DFT-r2SCAN run on Sc4Ni6SiGe [P-3m1], ε_[11-20] = +1.6%, uniaxial finished: ⟨ε_⊥⟩ = -0.347 %